First-principles data

According to DFT-r2SCAN, the (02-21) surface of V2Ru3Be in P-3m1 has a work function Φ of 3.79 eV.
According to RPBE, the (023) surface of Pd13S2 in P-1 has a work function Φ of 4.98 eV.
At the r2SCAN+rVV10 level, a (110) slab of Zr₂Ag₃ in P4/nmm shows a work function Φ of 4.31 eV.
According to r2SCAN+rVV10, the (0001) surface of KInSb in P63/mmc has a work function Φ of 1.81 eV.
At the DFT-r2SCAN level, the (31-2) surface of Sc4Te4Se in C2/m shows a work function Φ of 3.79 eV.
At the DFT-r2SCAN level, a (111̄) slab of MgNiSi₂ in P2₁/m (no spin) shows a work function Φ of 4.34 eV.
According to r2SCAN+rVV10, a (101) slab of anti-ThCr2Si2-type Gd₂BiO₂ has a work function Φ of 3.50 eV.
At the DFT-r2SCAN level, the (001) surface of ScGe in Pnma shows a work function Φ of 3.66 eV.
According to DFT-r2SCAN, a (013) slab of YMnIr in Imma has a work function Φ of 3.61 eV.
According to DFT-r2SCAN, the (102) surface of LuNi2Si2 in I4/mmm (no spin) has a work function Φ of 4.10 eV.
At the DFT-r2SCAN level, a (011̄2) slab of MnCo₃Ge₂ in P3̄m1 shows a work function Φ of 4.64 eV.
According to r2SCAN+rVV10, a (013) slab of Ca₂GdO₃ in Immm has a work function Φ of 3.51 eV.